Simulation summary

compound & symmetry & case & theory & remark & result \\
\hline
a single Ag adatom at an A step (with a square microfacet) of Co(0001) & - & - & RPBE & the same calculation in r2SCAN+rVV10 missed its lab check on barriers & migration barrier on the upper terrace, by hopping 0.042 eV; activation energy for adatom hopping along the foot of the step 0.133 eV; barrier for adatom descent by rolling over the step edge, from the upper-edge site 0.379 eV; ΔEES for the hopping mechanism, ETS(descent) − ETS(terrace) 0.313 eV; exchange barrier for interlayer transport down the step, measured from the upper-edge site 0.743 eV; additional step-edge barrier for exchange descent, taken as descent saddle energy minus terrace saddle energy 0.676 eV \\
loss of one O atom from adsorbed O3 to the Rh(111) surface, leaving O2* and O*, at a chlorine precoverage of 4.0 atoms per nm² & - & slab area 1.01 × 10⁻¹⁴ cm² per cell & harmonic transition-state theory on RPBE//rev-vdW-DF2 & an adsorbed state may be short-lived; it may split as it lands; a stray imaginary mode, so a lower structure may lie near; no saddle was found on the path & log10(kf/s⁻¹) at 200 °C 12.1; log10(kf/s⁻¹) at 300 °C 12.4; log10(kf/s⁻¹) at 400 °C 12.7 \\
tetragonal (P42/nmc) HfO2 with Al on 12.5% of the cation sites, Ce on 6.25% of the cation sites and compensating vacancies on 3.12% of the O sites & - & stress-free, one quasi-random Hf26Al4Ce2O62 cell & HSE06 & not checked against measurements; the tetragonal cell is distorted, and is tetragonal only on average & orientationally averaged ε∞ 4.27 \\
tetragonal (P42/nmc) Hf0.5Zr0.5O2 with Ga on 6.25% of the cation sites and compensating vacancies on 1.56% of the O sites & - & stress-free, one quasi-random Hf15Zr15Ga2O63 cell & LDA & not checked against measurements & orientationally averaged ε∞ 5.33 \\
zinc-blende GaAs & F-43m & B on As's site, charge 0, atom: As with 4 Ga at 2.40 to 2.49 Å, 4.4 Å from the defect & HSE06 ΔSCF on r2SCAN geometries & such values missed their lab check; one k-point can split like atoms by about 0.3 eV & As 3d core-level shift (CLS) referenced to the ideal bulk crystal 0.21 eV \\
bare NiSi(010), in the setting Pnma, whose b is the shortest axis & - & C atom (in C4H10Al; bonded to 3 H and C; one of 2 alike) of reacted AlEt3 (split into C4H10Al (on Ni) and C2H5 (on Si)), coverage 0.89 per nm² & r2SCAN ΔSCF on r2SCAN+rVV10 geometries & its lab check passed, but had no case like this; the thin slab distorts; the surface is metastable, as it has a lower form; other products may be lower & Fermi-referenced C 1s XPS binding energy calibrated to a single measured peak 284.48 eV \\
the aqueous cleavage of the Si-O bond of SiF3-OSi(OH)3 (a cluster model of SiO2) by HO2⁻ (keeping its O-O bond) & - & 3 further explicit waters, etchant at 1 mol/L, associative path & ωB97M-V/C-PCM//B3LYP-D4 & this method missed its lab check; the vibrations don't confirm a saddle & G_rel (TS5, H transfer, 25 °C, zero at separated reactants) -22.8 kJ mol⁻¹ \\
tungsten (110) surface with adsorbed NO & - & slab area 1.14 × 10⁻¹⁴ cm² per cell & RPBE//rev-vdW-DF2 & a forced packing, past saturation & average adsorption energy per adsorbate at a coverage of 18.4 nm⁻² (negative if bound) -0.92 eV \\
solid Co(C14H24N2)(C5H5) (C14H24N2 has SMILES C(C=NC1CCCCC1)=NC1CCCCC1) & - & molecular solid crystallizing in P-1, primitive cell containing 2 formula units & rev-vdW-DF2 & this method missed its lab check on differences between like compounds; melting and decomposition are ignored; this method overstates metal-organics' vapor pressures, on average over tenfold; this functional's sublimation energies depend on the pseudopotentials & common logarithm of the equilibrium vapor pressure in Pa at 25 °C -6.3; common logarithm of the equilibrium vapor pressure in Pa at 150 °C 0.6; common logarithm of the equilibrium vapor pressure in Pa at 200 °C 2.4; common logarithm of the equilibrium vapor pressure in Pa at 250 °C 3.7; equilibrium sublimation temperature at p = 1 Torr 466 K \\
dissociation of adsorbed CH3NH2 into CH3NH* and H* on Si-terminated NbSi2(10-12) & - & - & harmonic transition-state theory on RPBE//rev-vdW-DF2 & the surface itself rearranges & log10(kf/s⁻¹) at 200 °C 4.9; log10(kf/s⁻¹) at 300 °C 6.4; log10(kf/s⁻¹) at 400 °C 7.4 \\
gas-phase dissociative electron attachment e⁻ + ZnMe → Zn + CH3⁻ & - & - & CCSD(T)//ωB97X-D3(BJ) & not checked against measurements & thermochemical threshold at 0 K 0.61 eV \\
amorphous multicomponent oxide with In, Ga and Zn cations in a mole ratio of 2:2:1 & - & O atom (bonded to 2 Ga and 1 Zn; 2.80 Å from the defect) at interstitial H (charge -1; as H on metal; nearest metals Zn at 1.6 Å, In at 1.9 Å, In at 3.0 Å, Zn at 3.3 Å and Zn at 3.3 Å) & HSE06 on r2SCAN geometries & such values missed their lab check; a learned potential made the glass; usually not the lowest form at this charge; includes a lasting rearrangement of the glass & C_Q(¹⁷O) -5.07 MHz \\
aqueous cleavage of the Ge-O bond of GeH2(GeH3)-OH (a cluster model of germanium) by HF with H3O⁺ & - & reactants plus 3 explicit H2O, preformed etchant complex conc. 1 M, associative mechanism & PBE0-D3(BJ)/SMD//B3LYP-D4 & this method missed its lab check; rough, as its top isn't a saddle & Gibbs free energy barrier at 25 °C (largest rise from the reactants or any preceding minimum) 16.8 kJ mol⁻¹; log10 of the reaction rate per bond in 1/s from the Eyring equation at 25 °C with the preassociated etchant complex at 1 M 9.9 \\
the gas-phase dissociation HfCl4(SMe2)⁺ → HfCl4⁺ + Me2S & - & - & ωB97M-V//ωB97X-D3(BJ) & not checked against measurements & reaction energy for dissociation at 0 K 3.17 eV \\
α-cristobalite SiO2(101) with 4.9 Si-CH3 per nm² & - & etch step (*O)3Si(CH3) + HCl(g) → (*O)3SiCl + CH4(g) (HCl replacing CH3), simulation box with 1.63 nm² in-plane area & rev-vdW-DF2//r2SCAN+rVV10 & r2SCAN+rVV10 missed its lab check on barriers & forward barrier from the adsorbed state 1.93 eV; ΔETS vs. isolated reactants 1.61 eV; reverse activation energy relative to the adsorbed products 2.72 eV; maximum energy increase from any state to any later state along the reaction path, counting desorption 1.93 eV \\
the reaction MoCl5* → MoCl4* + Cl* on Mo(110) precovered with 3.6 C2H5 per nm² & - & 1.12 nm² cell & rev-vdW-DF2 & this method missed its lab check on clean surfaces' barriers; only an estimate, as no saddle converged; further bonds break past the saddle & Ea,app (from the gas-phase reactant) -5.58 eV \\
hafnium dioxide & No. 14 & baddeleyite cell with a < b < c and monoclinic angle 100°, strained equibiaxially in tension in (001), out-of-plane dimension free to relax & r2SCAN & - & length of the most stretched Hf–O bond at 0% biaxial strain 2.231 angstrom; length of the most stretched Hf–O bond at 0.8% biaxial strain 2.245 angstrom; length of the most stretched Hf–O bond at 2% biaxial strain 2.268 angstrom; length of the most stretched Hf–O bond at 4% biaxial strain 2.319 angstrom; length of the most stretched Hf–O bond at 5% biaxial strain 2.376 angstrom; length of the most stretched Hf–O bond at 5.5% biaxial strain 2.403 angstrom \\
O-deficient orthorhombic Pca2_1 Hf0.25Zr0.75O2 with uncompensated vacancies on 4.69% of the O sites & - & stress-free, Zr24Hf8O61 SQS supercell, one configuration & PBEsol & not checked against measurements & BH 196 GPa; GH 101 GPa \\
the reaction Al(C2H5)Br* → Al(C2H5)* + Br* on Al-terminated Al3Ta(110) & - & - & RPBE//rev-vdW-DF2 & this method puts whole depositions too far uphill & surface reaction energy ΔE, each adsorbate in its own cell 0.30 eV \\
gas-phase reaction [BMe2(OMe)]2 → 2 BMe2(OMe) & - & - & r2SCAN-D4//PBE0-D3(BJ) & not checked against measurements & ΔH_298K of dissociation 19.3 kJ mol⁻¹ \\
otherwise H-covered Si(001)-2×1, with its top layer of Ge & - & band of the antisymmetric B-H stretch of BH2 bonded to two Ge (one mode per cell) at the reacting site after the step B2H6(g) → BH3* + BH3(g) (at the two atoms of one dimer (bare Ge and bare Ge)), computational cell 2.4 nm² in area & rev-vdW-DF2 & the product may have lower forms & mean length of the bonds involved in the stretch 1.203 angstrom \\
pair of neutral Li and Sr atoms in vacuum & - & most stable electronic state found & scalar-relativistic r2SCAN & - & excitation energy from the lowest to the next electron configuration found at 0.6 Å 0.94 eV; excitation energy from the lowest to the next electron configuration found at 0.7 Å 0.57 eV; excitation energy from the lowest to the next electron configuration found at 0.8 Å 0.25 eV; excitation energy from the lowest to the next electron configuration found at 0.9 Å 0.11 eV; excitation energy from the lowest to the next electron configuration found at 1 Å 0.08 eV; excitation energy from the lowest to the next electron configuration found at 1.1 Å 0.10 eV \\
wurtzite aluminium nitride & - & Ge dopant on an Al site adjacent to a N-site vacancy (GeAl–VN), charge-state-specific ground-state geometry & HSE06 & not checked against measurements & P_min (q = +2, EF at VBM), lowest principal value of the elastic dipole tensor Pij (P > 0 for expansion) -5.7 eV; elastic dipole P_mid (intermediate eigenvalue, positive for outward expansion of the crystal), charge +2, EF = VBM -3.4 eV; highest principal component of the elastic dipole tensor, P_max (charge state +2, Fermi level at the valence band maximum, positive for expansion of the host) 14.3 eV \\
H⁻ + CClBrI⁺ ion-pair channel of gas-phase CHClBrI under electron impact & - & - & ωB97M-V//ωB97X-D3(BJ) & not checked against measurements & thermochemical threshold at 0 K 10.90 eV \\
the aqueous cleavage of the Si-F bond of SiH(SiH3)2-F (a cluster model of silicon after a halogen's etch) by water (helped by HF) & - & 3 further explicit waters, etchant at 1 mol/L, direct path with no adduct & ωB97M-V/SMD//B3LYP-D4 & this method missed its lab check & Gibbs free energy barrier at 25 °C (largest rise from the reactants or any preceding minimum) 67.2 kJ mol⁻¹; log10(k_Eyring/s⁻¹) per bond at 25 °C with 1 mol/L etchant 1.0; log10 of the dilute-limit bimolecular TST rate constant per bond in M⁻¹ s⁻¹ at 25 °C 1.0 \\
Ta_3 on hydroxylated α-Al2O3(0001) (15.3 bridging OH nm⁻²) & - & putative global minimum, unreacted with the surface & PBEsol & the same calculation in r2SCAN+rVV10 missed its lab check; rests on an intact structure that is metastable against reacting with the surface & cluster binding energy per atom vs. separated adatoms on the surface (positive = bound) 3.02 eV; energy to remove one atom from the cluster as an isolated adatom 4.78 eV; E/atom above the bulk metal 4.28 eV; Eb = (E_slab + n E_atom − E_cluster/slab)/n 4.66 eV \\
amorphous In-Ga-Zn oxide (In:Ga:Zn = 5:1:6) & - & O atom (bonded to 3 In and 1 Zn; 2.72 Å from the defect) at interstitial H (charge -1; as a hydroxyl; nearest metals Zn at 2.4 Å, Zn at 2.5 Å, In at 2.6 Å, In at 2.6 Å and In at 3.1 Å) & LAK on r2SCAN geometries & such values missed their lab check; a learned potential made the glass; it may ionize in a larger cell; metals trap two of the electrons, and in HSE06 such forms are almost never as stable as charge +1; includes a lasting rearrangement of the glass & C_Q(¹⁷O) 2.34 MHz \\
the gas-phase dissociative ionization e⁻ + ClO3 → ClO2 + O⁺ + 2 e⁻ & - & - & B2GP-PLYP-D3(BJ)//ωB97X-D3(BJ) & not checked against measurements & thermochemical threshold at 0 K 15.05 eV \\
one adsorbed Ir atom at a B-type step (triangular, {111}-like step face) on Ir(111) & - & - & RPBE & the same calculation in r2SCAN+rVV10 missed its lab check on metal adatoms & adsorption energy of the adatom attached to the step from the lower terrace, free-atom reference (negative = bound) -5.719 eV \\
amorphous InGaZnO4 surface with OH at an areal density of 6.9 nm⁻² & - & Ti atom (in Cl3Ti; bonded to 3 Cl, and to 2 O of the surface) of the adsorbed product of the step O-H* + TiCl4 → O-TiCl3* + HCl, adsorbate coverage of 0.86 per nm² & r2SCAN+rVV10 & one small patch, and a learned potential made the glass; the surface is metastable, as it has a lower form; the product may have lower forms & minimum bond distance r_min(Ti–Cl) 2.23 angstrom; Ti-Cl bond length (max) 2.42 angstrom; shortest Ti–O bond length to the surface 1.72 angstrom; longest adsorbate–surface Ti–O bond 2.03 angstrom; height above the topmost non-hydrogen atom of the adsorbate-free surface 0.4 angstrom \\
regular Si-O bond near the interface of orthorhombic Hf0.5Zr0.5O2(100) on amorphous SiO2 & - & 0.6 Å into the amorphous SiO2 from interface 1, total charge 0, reaction: among the atoms of Si-O + H2O, a step that breaks Hf-O, Hf-O and O-H and forms Hf-O and O-H & RPBE & one path at one site in one model; not checked against measurements & energy of reaction (final minus initial state) 1.55 eV \\
CoSi2 & - & B step (close-packed, with a triangular microfacet) on the (111) surface, fluorite structure, unreconstructed, terrace ending in a whole Si-Co-Si layer, one layer high, from the vicinal (553) surface with terraces 14.1 Å wide, third lowest-energy edge termination in PBEsol at midway chemical potentials, whose least coordinated atom is Co with 4 neighbours, with 1 fewer Si atom per period than the crystal and its terraces would have, for the Si atom with 8 neighbours within 2.76 Å & PBEsol & - & z − z_bulk (z along the outward normal of the vicinal surface) -0.12 angstrom; average change from bulk in the lengths of bonds to neighboring atoms -2.4 % \\